DFT results

MS1 predicts that InGa₂BP₄ (#160) has an E_f of -0.1 eV/atom. HSE06 hybrid DFT predicts that ScIr₂Cd (#225) has an E_f of -0.5 eV/atom.